According to DFT (PBEsol), RuCo3Si4 (R3) (biaxially strained by -2% in the (0001) plane) has a net magnetization of 0.11 Bohr magnetons per atom.